[DFT-LDA] PdPtNi2GeSi in P4mm: density of states within about 0.4 eV of the Fermi energy = 0.203 states/eV per atom
[HISS] Ca3AuIn2 in P4/mmm: density of states within about 0.4 eV of the Fermi energy = 0.415 states/eV per atom
[DFT (PBEsol)] Hf3ScTi4As4 in I4mm, using the Hf3ScTi4P4 cell parameters: density of states within about 0.4 eV of the Fermi energy = 0.527 states/eV per atom
[r2SCAN+D3(BJ)] OsHI6 in C2/m, pressurized to 2 GPa: density of states within about 0.4 eV of the Fermi energy = 0.874 states/eV per atom, maximum phonon frequency at Γ (simulation cell) = 972.6 1/cm
[AM05] SnGe7C4 in P3m1, -0.5% uniaxial strain along [11-20]: density of states within about 0.4 eV of the Fermi energy = 0.144 states/eV per atom
[N12] TiSi4TaC6 in P3m1, +2.4% (10-10) biaxial strain, out-of-plane dimension fixed (remark: doubtful: the average over energy may be far from the value at the Fermi level itself, and can even change the other way): density of states within about 0.4 eV of the Fermi energy = 0.189 states/eV per atom
[DFT (r2SCAN)] NbVW in P-3m1: density of states within about 0.4 eV of the Fermi energy = 1.073 states/eV per atom, maximum phonon frequency at Γ (simulation cell) = 273.2 1/cm, mixing enthalpy with respect to P-3m1 V2W and P-3m1 Nb2W = 31.28 meV/atom
[WC] Y3ZrTi2N6 in C2/m: density of states within about 0.4 eV of the Fermi energy = 0.321 states/eV per atom
[hybrid DFT (HSE06)] Ti6NbAlC4 in P-6m2: density of states within about 0.4 eV of the Fermi energy = 0.349 states/eV per atom
[HISS] Ba2CoAgN in P4/mmm: density of states within about 0.4 eV of the Fermi energy = 0.407 states/eV per atom
[DFT (PBEsol)] Y6In2GaP3 in C2/m: density of states within about 0.4 eV of the Fermi energy = 0.496 states/eV per atom
[DFT (r2SCAN)] cobalt carbodiimide in P63/mmc: density of states within about 0.4 eV of the Fermi energy = 0.343 states/eV per atom, maximum phonon frequency at Γ (simulation cell) = 1991 1/cm
[hybrid DFT (HSE06)] Ta4Nb2V in Cmmm (remark: doubtful: the k-mesh, or the interpolation on it, may be too coarse): density of states within about 0.4 eV of the Fermi energy = 0.645 states/eV per atom
[BEEF-vdW] Al in R-3m: density of states within about 0.4 eV of the Fermi energy = 0.227 states/eV per atom
[DFT (PBEsol)] PdPtAuCu2 in Cm: density of states within about 0.4 eV of the Fermi energy = 0.592 states/eV per atom, modulus of rigidity (Hill average) = 49.02 GPa, VRH-averaged elastic modulus E = 135.8 GPa, maximum phonon frequency at Γ (simulation cell) = 212.2 1/cm, mixing enthalpy with respect to C2/m Pd2AuCu2 and C2/m Pt2AuCu2 = -1.870 meV/atom, Poisson's ratio (Voigt–Reuss–Hill average) = 0.385
[DFT-LDA] Sc6Bi3TeSe2 in C2/m: density of states within about 0.4 eV of the Fermi energy = 0.553 states/eV per atom